Relaxed structures from a DFT study of Ir on Si's site at the perfect screw dislocation in Si (Fd-3m)

They can include metastable forms and reference structures, such as a clean host or a free molecule. Learned potentials proposed many of the starting structures, and made any amorphous part.

The defect in the dipole's cell (IrSi575, net moment 1 μB), relaxed in r2SCAN:
576
Lattice="20.3435 -18.8596 1.9249 19.8426 18.8596 -1.9245 0 0 15.3992" pbc="T T T"
Si 28.889 9.815 -0.947
Si 13.283 8.969 -0.694
Si 26.655 9.074 -0.724
Si 13.279 6.613 -0.627
Si 15.501 9.78 -0.559
Si 24.412 13.009 -0.572
Si 17.763 5.876 -0.459
Si 24.437 5.926 -0.521
Si 19.974 9.039 -0.491
Si 22.195 9.844 -0.531
Si 15.499 12.141 -0.533
Si 22.189 12.202 -0.484
Si 19.982 6.682 -0.445
Si 17.721 12.934 -0.449
Si 17.793 3.522 -0.317
Si 17.699 15.288 -0.322
Si 19.911 16.105 -0.297
Si 19.852 18.457 -0.052
Si 15.736 0.363 -0.027
Si 39.06 0.385 0.002
Si 13.571 -0.453 0.05
Si 5.596 0.441 0.078
Si 28.791 0.546 0.289
Si 24.645 -3.504 0.398
Si 13.505 -2.813 0.361
Si 5.485 2.786 0.355
Si 34.509 3.468 0.377
Si 26.866 -2.693 0.541
Si 32.284 2.669 0.502
Si 11.319 -3.703 0.645
Si 7.717 3.51 0.606
Si 11.306 -6.022 0.721
Si 7.709 5.884 0.701
Si 29.143 -6.668 0.836
Si 29.997 6.697 0.882
Si 30.015 9.049 0.941
Si 9.054 -6.686 1.048
Si 9.924 6.654 1.048
Si 9.924 9.018 0.968
Si 31.357 -5.896 1.179
Si 27.752 6.013 1.193
Si 12.16 9.763 1.187
Si 25.545 9.85 1.248
Si 31.349 -3.52 1.27
Si 27.724 3.695 1.283
Si 14.409 5.846 1.345
Si 25.545 12.215 1.305
Si 6.764 -2.665 1.379
Si 12.205 2.679 1.35
Si 16.632 6.647 1.439
Si 23.323 6.708 1.415
Si 16.625 9.004 1.384
Si 23.318 9.065 1.379
Si 18.847 9.805 1.432
Si 14.379 12.914 1.383
Si 4.545 -3.487 1.499
Si 33.579 -2.792 1.515
Si 14.427 3.488 1.494
Si 21.104 5.903 1.488
Si 18.839 12.16 1.471
Si 21.057 12.967 1.464
Si 10.287 -0.55 1.603
Si 18.916 2.735 1.643
Si 25.55 2.796 1.553
Si 21.127 3.546 1.625
Si 21.029 15.321 1.599
Si 33.473 -0.447 1.788
Si 25.5 0.435 1.849
Si 23.336 -0.383 1.924
Si 2.198 0.416 1.902
Si 12.406 0.354 1.884
Si 18.99 0.384 1.908
Si 35.698 0.36 1.901
Si 16.783 -0.432 1.957
Si 6.677 -0.339 2.025
Si 19.138 -16.123 2.165
Si 21.355 -15.308 2.192
Si 21.278 -3.542 2.21
Si 16.832 -2.786 2.187
Si 21.341 -12.953 2.328
Si 19.087 -6.703 2.338
Si 21.305 -5.896 2.349
Si 14.62 -3.591 2.291
Si 23.488 -2.725 2.257
Si 35.647 2.704 2.25
Si 4.356 3.574 2.279
Si 16.876 -12.224 2.37
Si 23.561 -12.15 2.405
Si 16.872 -9.866 2.423
Si 23.562 -9.792 2.438
Si 19.094 -9.06 2.38
Si 14.632 -5.946 2.421
Si 14.653 -13.03 2.461
Si 25.788 -6.628 2.513
Si 10.155 -2.774 2.513
Si 12.412 -9.092 2.627
Si 25.782 -8.984 2.576
Si 12.417 -6.743 2.633
Si 28.039 -3.495 2.583
Si 31.143 3.487 2.569
Si 28.026 -5.863 2.701
Si 8.813 2.868 2.653
Si 31.149 5.85 2.71
Si 28.802 0.562 2.811
Si 8.711 0.562 2.93
Si 28.888 9.839 2.919
Si 7.934 -5.867 3.041
Si 11.058 5.85 3.042
Si 32.507 -6.746 3.101
Si 28.9 2.867 3.104
Si 7.947 -3.498 3.156
Si 30.248 -2.77 3.22
Si 11.061 3.484 3.183
Si 13.283 6.636 3.229
Si 26.654 6.723 3.177
Si 13.277 8.998 3.163
Si 26.659 9.079 3.157
Si 24.435 5.934 3.342
Si 15.504 9.779 3.294
Si 22.192 9.837 3.319
Si 15.499 12.134 3.319
Si 24.409 12.998 3.269
Si 34.712 -3.59 3.429
Si 17.757 5.871 3.389
Si 19.978 6.676 3.403
Si 19.971 9.033 3.357
Si 22.187 12.195 3.364
Si 17.718 12.938 3.402
Si 36.925 -2.786 3.542
Si 3.396 -2.719 3.481
Si 15.567 2.699 3.478
Si 17.784 3.514 3.531
Si 24.447 3.579 3.476
Si 17.697 15.293 3.53
Si 22.241 2.767 3.575
Si 19.907 16.106 3.558
Si 26.77 -0.34 3.719
Si 3.244 -0.378 3.816
Si 36.878 -0.433 3.771
Si 15.608 0.356 3.832
Si 22.292 0.416 3.837
Si 32.499 0.356 3.841
Si 39.084 0.383 3.827
Si 19.837 18.456 3.821
Si 13.382 -0.459 3.932
Si 20.102 -0.403 3.863
Si 5.409 0.436 3.897
Si 22.488 -16.094 4.091
Si 18.023 -15.347 4.13
Si 17.952 -3.571 4.128
Si 20.163 -2.755 4.107
Si 30.382 -0.548 4.132
Si 24.636 -3.488 4.244
Si 13.491 -2.804 4.21
Si 5.47 2.795 4.205
Si 34.517 3.485 4.243
Si 18.003 -12.991 4.273
Si 24.685 -12.932 4.332
Si 20.224 -12.182 4.264
Si 20.219 -9.824 4.307
Si 22.441 -9.019 4.349
Si 15.755 -6.729 4.334
Si 22.437 -6.659 4.299
Si 17.972 -5.926 4.258
Si 13.537 -12.245 4.435
Si 15.756 -9.086 4.365
Si 24.659 -5.851 4.394
Si 26.855 -2.667 4.362
Si 32.298 2.677 4.392
Si 26.908 -12.15 4.504
Si 13.538 -9.891 4.503
Si 26.909 -9.795 4.517
Si 11.259 -3.526 4.46
Si 7.656 3.686 4.492
Si 11.266 -5.901 4.559
Si 7.668 6.005 4.567
Si 29.146 -6.685 4.69
Si 30.019 6.651 4.704
Si 29.138 -9.043 4.763
Si 9.928 9.026 4.82
Si 30.02 9.014 4.775
Si 9.049 -6.66 4.912
Si 9.921 6.668 4.894
Si 31.399 -6.022 5.012
Si 27.804 5.884 5.047
Si 31.412 -3.703 5.084
Si 12.158 9.777 5.065
Si 25.531 9.873 5.101
Si 6.774 -2.698 5.201
Si 12.214 2.649 5.228
Si 27.812 3.51 5.152
Si 14.409 5.833 5.194
Si 16.626 9.001 5.236
Si 23.313 9.067 5.233
Si 25.53 12.227 5.161
Si 14.385 12.906 5.24
Si 4.551 -3.504 5.338
Si 14.434 3.47 5.348
Si 21.098 5.906 5.34
Si 16.631 6.642 5.291
Si 23.315 6.709 5.271
Si 18.849 9.804 5.281
Si 18.843 12.162 5.318
Si 21.063 12.97 5.312
Si 33.6 -2.817 5.361
Si 25.582 2.786 5.396
Si 21.04 15.327 5.446
Si 8.692 0.532 5.451
Si 18.911 2.737 5.493
Si 21.124 3.552 5.478
Si 33.67 -0.46 5.666
Si 6.573 -0.373 5.731
Si 18.971 0.385 5.735
Si 25.691 0.441 5.666
Si 16.78 -0.435 5.761
Si 23.466 -0.374 5.765
Si 2.2 0.414 5.801
Si 35.833 0.357 5.755
Si 12.303 0.323 5.878
Si 19.165 -16.126 6.014
Si 21.376 -15.315 6.041
Si 16.825 -2.786 6.028
Si 14.615 -3.596 6.136
Si 21.29 -3.531 6.065
Si 23.506 -2.716 6.116
Si 35.681 2.697 6.091
Si 4.357 3.574 6.137
Si 21.352 -12.959 6.177
Si 16.881 -12.215 6.224
Si 19.098 -9.052 6.233
Si 19.093 -6.696 6.192
Si 21.313 -5.887 6.201
Si 14.66 -13.018 6.324
Si 23.571 -12.155 6.255
Si 16.877 -9.857 6.276
Si 23.564 -9.799 6.288
Si 14.631 -5.95 6.262
Si 12.407 -9.092 6.448
Si 25.791 -9.015 6.42
Si 12.408 -6.734 6.435
Si 25.786 -6.653 6.356
Si 28.009 -3.5 6.404
Si 8.821 2.755 6.359
Si 31.129 3.476 6.443
Si 28.01 -5.867 6.543
Si 10.164 -2.883 6.507
Si 31.139 5.844 6.566
Si 30.366 -0.578 6.653
Si 10.268 -0.578 6.782
Si 28.896 9.804 6.76
Si 7.918 -5.863 6.905
Si 30.259 -2.885 6.924
Si 11.041 5.847 6.885
Si 32.503 -6.728 6.999
Si 7.917 -3.497 7.038
Si 11.029 3.479 7.004
Si 26.66 6.72 6.976
Si 13.283 8.968 7.008
Si 26.659 9.07 6.978
Si 28.926 2.756 7.094
Si 13.278 6.612 7.074
Si 15.503 9.774 7.146
Si 24.411 13.01 7.131
Si 17.763 5.877 7.242
Si 24.444 5.925 7.182
Si 19.973 9.039 7.21
Si 22.194 9.845 7.171
Si 15.503 12.132 7.175
Si 22.188 12.203 7.218
Si 34.717 -3.604 7.28
Si 3.415 -2.721 7.324
Si 15.581 2.706 7.336
Si 24.472 3.571 7.324
Si 19.981 6.683 7.256
Si 17.722 12.932 7.252
Si 36.924 -2.791 7.4
Si 22.253 2.766 7.419
Si 17.792 3.522 7.385
Si 17.702 15.286 7.38
Si 19.913 16.103 7.404
Si 32.41 0.316 7.538
Si 22.294 0.413 7.642
Si 19.853 18.455 7.649
Si 3.373 -0.377 7.676
Si 20.085 -0.402 7.689
Si 26.671 -0.37 7.712
Si 36.883 -0.443 7.664
Si 15.735 0.364 7.674
Si 39.069 0.383 7.699
Si 13.571 -0.454 7.751
Si 5.598 0.441 7.778
Si 22.489 -16.092 7.955
Si 18.045 -15.34 7.974
Si 17.944 -3.565 7.974
Si 20.156 -2.753 7.952
Si 28.793 0.53 7.991
Si 18.013 -12.987 8.121
Si 20.23 -12.18 8.11
Si 22.438 -6.663 8.149
Si 17.966 -5.922 8.107
Si 24.647 -3.504 8.097
Si 13.505 -2.813 8.061
Si 5.485 2.786 8.055
Si 34.537 3.465 8.075
Si 24.688 -12.93 8.192
Si 20.223 -9.825 8.155
Si 15.751 -9.084 8.216
Si 22.443 -9.02 8.197
Si 15.746 -6.727 8.185
Si 24.661 -5.862 8.241
Si 26.869 -2.694 8.239
Si 32.329 2.633 8.205
Si 13.526 -12.234 8.29
Si 11.319 -3.704 8.345
Si 7.717 3.51 8.306
Si 26.903 -12.128 8.403
Si 13.524 -9.869 8.352
Si 26.907 -9.777 8.395
Si 11.307 -6.023 8.422
Si 7.709 5.885 8.401
Si 29.144 -6.669 8.536
Si 29.143 -9.033 8.616
Si 30.029 6.644 8.571
Si 30.03 9.012 8.638
Si 9.924 6.655 8.748
Si 9.924 9.019 8.669
Si 9.058 -6.693 8.752
Si 31.36 -5.903 8.878
Si 27.773 5.999 8.89
Si 12.16 9.764 8.889
Si 25.547 9.848 8.948
Si 31.355 -3.528 8.968
Si 12.204 2.678 9.05
Si 27.803 3.682 8.985
Si 14.409 5.846 9.046
Si 25.545 12.213 9.005
Si 6.763 -2.664 9.081
Si 16.631 6.647 9.141
Si 23.326 6.706 9.115
Si 16.625 9.003 9.089
Si 23.319 9.064 9.079
Si 18.846 9.806 9.133
Si 14.378 12.918 9.087
Si 4.544 -3.487 9.201
Si 33.593 -2.821 9.201
Si 14.424 3.487 9.194
Si 21.106 5.902 9.188
Si 18.838 12.161 9.173
Si 21.056 12.968 9.165
Si 10.286 -0.55 9.303
Si 18.919 2.735 9.343
Si 25.601 2.792 9.258
Si 21.132 3.546 9.325
Si 21.028 15.321 9.302
Si 33.492 -0.484 9.472
Si 23.343 -0.38 9.624
Si 35.71 0.35 9.586
Si 2.199 0.415 9.602
Si 12.405 0.354 9.584
Si 18.99 0.384 9.608
Si 25.512 0.433 9.552
Si 16.783 -0.432 9.657
Si 6.677 -0.338 9.726
Si 19.159 -16.126 9.869
Si 21.369 -15.307 9.896
Si 21.28 -3.54 9.91
Si 16.832 -2.786 9.888
Si 35.658 2.689 9.95
Si 21.345 -12.952 10.03
Si 19.088 -6.702 10.038
Si 21.307 -5.895 10.049
Si 14.62 -3.592 9.992
Si 23.492 -2.724 9.957
Si 4.359 3.575 9.982
Si 16.88 -12.224 10.07
Si 23.564 -12.147 10.106
Si 16.874 -9.865 10.124
Si 23.565 -9.789 10.139
Si 19.095 -9.059 10.08
Si 14.632 -5.948 10.122
Si 14.658 -13.033 10.163
Si 25.793 -6.623 10.213
Si 10.155 -2.774 10.213
Si 12.415 -9.095 10.327
Si 25.786 -8.98 10.276
Si 12.417 -6.746 10.333
Si 28.049 -3.483 10.282
Si 31.257 3.416 10.331
Si 28.032 -5.855 10.4
Si 8.813 2.869 10.353
Si 31.17 5.813 10.431
Si 28.811 0.551 10.513
Si 8.711 0.563 10.63
Si 28.894 9.825 10.608
Si 7.935 -5.869 10.74
Si 11.058 5.851 10.742
Si 32.507 -6.743 10.803
Si 28.952 2.844 10.849
Si 7.947 -3.499 10.855
Si 30.264 -2.751 10.911
Si 11.061 3.484 10.882
Si 13.283 6.637 10.93
Si 26.665 6.714 10.871
Si 13.276 9 10.864
Si 26.664 9.071 10.853
Si 24.442 5.93 11.038
Si 15.502 9.784 10.996
Si 22.192 9.837 11.017
Si 15.495 12.142 11.024
Si 24.409 12.998 10.967
Si 34.71 -3.583 11.134
Si 17.757 5.869 11.089
Si 19.977 6.676 11.101
Si 19.971 9.032 11.056
Si 22.187 12.195 11.064
Si 17.716 12.941 11.104
Si 36.925 -2.786 11.243
Si 3.395 -2.718 11.182
Si 15.565 2.698 11.176
Si 17.782 3.512 11.229
Si 24.465 3.576 11.169
Si 17.692 15.297 11.234
Si 22.252 2.766 11.27
Si 19.904 16.107 11.26
Si 26.777 -0.345 11.425
Si 3.242 -0.378 11.518
Si 36.876 -0.434 11.47
Si 15.607 0.355 11.531
Si 22.295 0.415 11.537
Si 32.548 0.433 11.474
Si 39.082 0.382 11.527
Si 19.831 18.457 11.524
Si 13.381 -0.46 11.631
Si 20.105 -0.404 11.562
Si 5.407 0.437 11.597
Si 22.493 -16.095 11.796
Si 18.031 -15.351 11.829
Si 17.952 -3.572 11.827
Si 20.164 -2.756 11.806
Si 30.429 -0.508 11.824
Si 24.638 -3.489 11.943
Si 13.491 -2.805 11.909
Si 5.471 2.796 11.907
Si 34.407 3.405 11.907
Si 17.999 -12.997 11.975
Si 24.686 -12.931 12.033
Si 20.221 -12.185 11.965
Si 20.217 -9.827 12.007
Si 22.44 -9.02 12.049
Si 15.755 -6.731 12.034
Si 22.437 -6.661 11.998
Si 17.972 -5.927 11.958
Si 13.541 -12.25 12.137
Si 15.755 -9.089 12.066
Si 24.659 -5.851 12.094
Si 26.858 -2.67 12.063
Si 26.909 -12.148 12.204
Si 13.538 -9.895 12.205
Si 26.91 -9.792 12.217
Si 11.259 -3.528 12.159
Ir 32.247 2.635 12.194
Si 7.657 3.686 12.193
Si 11.266 -5.904 12.257
Si 7.669 6.006 12.267
Si 29.147 -6.679 12.39
Si 30.021 6.648 12.407
Si 29.139 -9.039 12.463
Si 9.929 9.029 12.52
Si 30.018 9.012 12.472
Si 9.051 -6.67 12.606
Si 9.922 6.67 12.593
Si 31.398 -6.009 12.711
Si 27.805 5.882 12.749
Si 31.406 -3.686 12.784
Si 12.158 9.784 12.764
Si 25.532 9.872 12.795
Si 6.773 -2.697 12.899
Si 12.214 2.649 12.927
Si 27.815 3.508 12.861
Si 14.409 5.833 12.893
Si 16.626 9.002 12.935
Si 23.313 9.065 12.929
Si 25.531 12.225 12.857
Si 14.375 12.933 12.937
Si 4.552 -3.504 13.037
Si 33.581 -2.778 13.048
Si 14.434 3.47 13.047
Si 21.098 5.906 13.036
Si 16.631 6.642 12.99
Si 23.315 6.708 12.964
Si 18.849 9.805 12.98
Si 18.843 12.163 13.018
Si 21.063 12.971 13.011
Si 25.582 2.786 13.099
Si 21.04 15.328 13.146
Si 8.692 0.532 13.151
Si 18.909 2.736 13.187
Si 21.121 3.551 13.168
Si 6.573 -0.372 13.43
Si 33.655 -0.394 13.359
Si 18.97 0.383 13.433
Si 25.694 0.441 13.369
Si 16.78 -0.436 13.459
Si 23.467 -0.375 13.465
Si 2.195 0.414 13.502
Si 35.835 0.36 13.456
Si 12.302 0.323 13.578
Si 19.159 -16.128 13.717
Si 21.372 -15.317 13.743
Si 16.825 -2.787 13.727
Si 14.614 -3.597 13.836
Si 21.289 -3.534 13.764
Si 23.506 -2.718 13.815
Si 35.632 2.696 13.775
Si 4.354 3.574 13.837
Si 21.35 -12.961 13.877
Si 16.856 -12.243 13.923
Si 19.088 -9.064 13.932
Si 19.087 -6.704 13.892
Si 21.309 -5.893 13.901
Si 14.622 -13.068 14.025
Si 23.569 -12.156 13.955
Si 16.863 -9.877 13.976
Si 23.563 -9.799 13.988
Si 14.63 -5.952 13.962
Si 12.406 -9.095 14.148
Si 25.791 -9.015 14.12
Si 12.407 -6.736 14.134
Si 25.786 -6.652 14.057
Si 28.009 -3.497 14.106
Si 8.822 2.756 14.059
Si 31.073 3.535 14.15
Si 28.01 -5.864 14.244
Si 10.165 -2.884 14.205
Si 30.368 -0.56 14.345
Si 31.115 5.886 14.299
Si 10.268 -0.578 14.481
Si 7.918 -5.863 14.597
Si 30.253 -2.867 14.626
Si 11.042 5.848 14.584
Si 32.5 -6.719 14.698
Si 7.917 -3.498 14.734
Si 11.03 3.479 14.704
Si 26.651 6.726 14.671
Si 28.9 2.789 14.829
Si 34.698 -3.565 14.979
Si 3.415 -2.72 15.023
Si 15.582 2.706 15.034
Si 24.448 3.571 15.014
Si 36.916 -2.78 15.103
Si 22.237 2.765 15.111
Si 32.393 0.35 15.245
Si 22.289 0.412 15.339
Si 3.372 -0.377 15.375
Si 20.082 -0.405 15.387
Si 26.672 -0.365 15.415
Si 36.872 -0.433 15.373
Si 22.485 -16.092 15.657
Si 18.014 -15.342 15.664
Si 17.943 -3.567 15.673
Si 20.154 -2.755 15.651
Si 18.003 -12.991 15.819
Si 20.224 -12.184 15.807
Si 22.436 -6.665 15.848
Si 17.964 -5.924 15.806
Si 24.687 -12.93 15.892
Si 20.218 -9.829 15.854
Si 15.747 -9.088 15.915
Si 22.44 -9.022 15.896
Si 15.745 -6.729 15.884
Si 24.659 -5.863 15.941
Si 13.512 -12.239 15.99
Si 26.903 -12.129 16.102
Si 13.521 -9.873 16.051
Si 26.907 -9.778 16.095
Si 29.143 -9.033 16.315
